{"formula": "monoclinic Pb₂CuCl₆", "sg": "P2₁/c", "xc": "r²SCAN+U+rVV10", "Cu–Cl nearest-neighbor distance [Å]": 2.29, "Pb–Cl nearest-neighbor distance [Å]": 2.85}
{"formula": "tetragonal VMnNi₂", "sg": "P4/mmm", "xc": "DFT (r2SCAN)", "B_0 [GPa]": 169}
{"formula": "Ta2PtAl", "sg": "P4mm", "xc": "DFT (r2SCAN)", "DOS(E_F) (with SOC) [per eV per atom]": 0.42, "SOC-corrected cohesive energy [eV/atom]": 6.46}
{"formula": "triclinic TcHICl₆", "sg": "P1", "xc": "r²SCAN+rVV10", "separation of the two highest valence bands in the VBM spin channel [eV]": 0.08}
{"formula": "monoclinic SrPd(SeO₃)₂", "sg": "C2/c", "xc": "r²SCAN shifted to the HSE06 gap", "lowest photon energy with direct absorption coefficient α_dir ≥ 1 μm⁻¹ [eV]": 3.90, "calculated E_onset − E_g [eV]": 0.56, "lowest photon energy with direct absorption coefficient α_dir ≥ 10 μm⁻¹ [eV]": 5.45, "absorption coefficient at 589 nm from direct transitions [per μm]": 0.00, "ideal PCE at 0.5 μm absorber thickness (direct transitions only) [%]": 0.3}
{"formula": "triclinic FeTi₄(PO₄)₆", "sg": "P-1", "xc": "hybrid DFT (HSE06)", "calculated E_g [eV]": 3.0}
{"formula": "trigonal Ti₃TeCl₇", "sg": "P3m1", "xc": "r²SCAN+U+rVV10", "per-atom electron population of the occupied Ti(3d) states": 2.5, "normalized first moment of the occupied Ti 3d projected density of states about the VBM [eV]": -2.41, "per-atom electron population of the occupied Te(5s) states": 1.8, "normalized first moment of the occupied Te 5s projected density of states about the VBM [eV]": -10.14, "per-atom electron population of the occupied Te(5p) states": 4.4, "normalized first moment of the occupied Te 5p projected density of states about the VBM [eV]": -1.36}
{"formula": "tetragonal BaIr₂Sn₂", "sg": "I4/mmm", "xc": "DFT (r2SCAN)", "ħω_p (intraband, unscreened) [eV]": 3.41, "lowest unscreened intraband plasma energy over electric-field directions [eV]": 2.79, "position of the lowest plasmon resonance [eV]": 12.40, "solar-weighted absorptance of an optically thick sample [%]": 50, "daylight transmittance of a 10 nm film [%]": 29, "hyperbolic bandwidth [eV]": 0.00}